First-principles data

According to DFT-r2SCAN, a Gd_In center in c-In2O3 (at the 24d position, 6 × O at ⟨d⟩ = 2.19 Å) has a distance from the Gd atom to its nearest neighbour, O (charge 0) of 2.23 Å and a displacement of the Gd atom from the lattice site (charge 0) of 0.01 Å.
According to r²SCAN with semicore states, an In atom (bonded to 5 O at 2.10 to 2.20 Å) in amorphous multicomponent oxide with In, Ga and Zn cations in a mole ratio of 2:1:3 (quenched sample no. 2, free of defects) (remark: such values missed their lab check, which had only other elements; a learned potential made the glass) has a quadrupole coupling C_Q of ¹¹⁵In of 277 MHz.